Compound & Space group & System & Theory & Result \\
\hline
Ag1 Ga1 S4 Si1 & I-4 & - & DFT-r2SCAN & centroid of the Ag-projected phonon DOS 73 cm^-1; centroid of the Ga-projected phonon DOS 179 cm^-1; centroid of the Si-projected phonon DOS 388 cm^-1; centroid of the S-projected phonon DOS 264 cm^-1 \\
CuMg2V2O8 & P21/c & at 300 K & DFT-r2SCAN & third- to second-order force ratio F_3/F_2 in percent at classical thermal displacements 16; 4ph percentage of the scattering rate of heat-carrying modes 6; Wigner coherence term as a percentage of total κ_L 8 \\